DFT results

Within DFT (r2SCAN), the C-Cl pair (C(Si)–Cl(i)) in elemental silicon-I (charge state +1) (remark: such values missed their lab check; one k-point can split like atoms by about 0.3 eV; the frozen core may make Si's shifts 10 to 20% too large) is found to have an initial-state Si 2p core-level binding energy shift relative to the pristine crystal for an atom 4.3 Å from the defect center of 0.35 eV, an initial-state Si 2p core-level binding energy shift relative to the pristine crystal for an atom 4.6 Å from the defect center of 0.39 eV, an initial-state Si 2p core-level binding energy shift relative to the pristine crystal for an atom 4.7 Å from the defect center of 0.26 eV and an initial-state Si 2p core-level binding energy shift relative to the pristine crystal for an atom 5.2 Å from the defect center of 0.36 eV.

A Si-on-C antisite defect (SiC) in 4H-carborundum (4H polytype, 0 charge state, C site with 4 Si neighbors at 1.89 Å) was studied in DFT (r2SCAN) (remark: such values missed their lab check; the frozen core may make Si's shifts 10 to 20% too large), where its initial-state Si 2p core-level binding energy shift relative to the pristine crystal for an atom 0.0 Å from the defect center equals -2.86 eV, its initial-state Si 2p core-level binding energy shift relative to the pristine crystal, averaged over 3 atoms at 2.1 Å from the defect center (lower value of 2 inequivalent site types at that distance) equals -0.57 eV, its initial-state ΔEB(Si 2p) w.r.t. perfect crystal (one atom at r = 2.1 Å from defect center, higher-valued of 2 site types at this r) equals -0.51 eV, its initial-state Si 2p core-level binding energy shift relative to the pristine crystal for an atom 3.2 Å from the defect center equals 0.17 eV and its initial-state Si 2p core-level binding energy shift relative to the pristine crystal for an atom 4.8 Å from the defect center equals -0.09 eV.

Within DFT (r2SCAN), the C-H pair (C(O)–H(i)) in alpha-quartz silicon(IV) oxide (P3221, no. 154) (charge state -1) (remark: such values missed their lab check; the frozen core may make Si's shifts 10 to 20% too large) is found to have an initial-state Si 2p core-level shift (CLS) in binding energy vs. pristine bulk, mean over 2 atoms 2.0 Å from the defect centre of -2.29 eV, an initial-state Si 2p core-level binding energy shift relative to the pristine crystal for an atom 3.1 Å from the defect center of -0.70 eV and an initial-state Si 2p core-level binding energy shift relative to the pristine crystal for an atom 3.5 Å from the defect center of -0.59 eV.

The B-vacancy pair (BSi–VO) in sinoite (disilicon dinitride oxide) (charge state +1) was studied in DFT (r2SCAN) (remark: such values missed their lab check; the frozen core may make Si's shifts 10 to 20% too large), where its initial-state Si 2p core-level binding energy shift relative to the pristine crystal for an atom 3.4 Å from the defect center equals 0.35 eV, its initial-state Si 2p core-level binding energy shift relative to the pristine crystal for an atom 4.0 Å from the defect center equals 0.85 eV, its initial-state Si 2p core-level binding energy shift relative to the pristine crystal for an atom 4.1 Å from the defect center equals 0.84 eV, its initial-state Si 2p core-level binding energy shift relative to the pristine crystal for an atom 4.7 Å from the defect center equals 0.83 eV and its initial-state Si 2p core-level binding energy shift relative to the pristine crystal for an atom 4.8 Å from the defect center equals 0.85 eV.